Q: What does HSE06 on r²SCAN geometries give for an added W atom in a-SiN:H (H content 20 at.%) (mean over cells' lowest sites) (remark: not checked against measurements; the glass is a bond-switching model; the guest binds to a flaw of the glass in some cells)?
A: The transition level above valence band (+4/+2) is 0.63 eV.

Task: estimate the HISS result for a substitutional Ge atom neighboring a substitutional Pt atom in diamond cubic Si [Fd-3m] (net spin 0 μB at charge 0 and 1 μB at charge -1) (remark: the spin is unsure; the pair isn't bound at some charges; this method missed its lab check).
Answer: transition level above valence band (0/-1) 1.08 eV and transition level below conduction band (0/-1) 0.34 eV

Q: What does HISS give for the Ni interstitial in alpha-Al2O3 (net spin 2 μB at charge +2 and 1 μB at charge +1) (remark: this method missed its lab check)?
A: The transition level above valence band (+2/+1) is 5.09 eV and the transition level below conduction band (+2/+1) is 4.35 eV.

Task: estimate the HISS result for a substitutional W atom in C [Fd-3m] (net spin 0 μB at charge -2 and 1 μB at charge -3) (remark: an unsure charge correction; this method missed its lab check).
Answer: transition level above valence band (-2/-3) 5.57 eV and transition level below conduction band (-2/-3) 0.45 eV